Calculated properties

compound & space group & case & functional & remark & result \\
\hline
tetragonal CoSn$_{2}$ & I4/mcm & Rh dopant on a Co site, 1/8 substitution & DFT-LDA & - & density of states within about 0.4 eV of the Fermi level 0.548 states/eV per atom \\
cubic Co$_{4}$RhTi & F$\bar{4}$3m & Mg dopant on a Ti site, 1/4 substitution & DFT (r2SCAN) & doubtful & density of states within about 0.4 eV of the Fermi level 0.888 states/eV per atom; spin polarisation near the Fermi level -59.11 %; net spin moment of the cell 28.21 μB; largest spin moment on one atom 1.912 μB \\
CaCoMnGe2 & I-4m2 & neutral Co vacancy, 25-atom cell & optPBE-vdW & - & density of states within about 0.4 eV of the Fermi level 0.648 states/eV per atom; spin polarisation near the Fermi level -7.85 %; net spin moment of the cell 13.04 μB; largest spin moment on one atom 2.756 μB \\
CaZr5N6 & C2/m & - & hybrid DFT (HSE06) & - & density of states within about 0.4 eV of the Fermi level 0.227 states/eV per atom \\